DFT results

We ran r2SCAN+rVV10 on tetragonal (P4mm) PbTiO₃(001) sandwiched between short-circuited Au(001) electrodes (16 cation planes thick, ending in TiO2 below and PbO above, fcc Au strained to fit the film, abrupt single-domain model, polarized toward the top interface, at the interface that the polarization points away from) (remark: not checked against measurements; the electrode is strained by up to 5.7%) and found that its areal density of contacts from the film's O to the electrode's Au is 13.3 per nm², its shortest length of contacts from the film's O to the electrode's Au is 2.26 Å, its mean length of contacts from the film's O to the electrode's Au is 2.27 Å, its areal density of contacts from the film's Ti to the electrode's Au is 26.6 per nm², its shortest length of contacts from the film's Ti to the electrode's Au is 3.21 Å and its mean length of contacts from the film's Ti to the electrode's Au is 3.21 Å.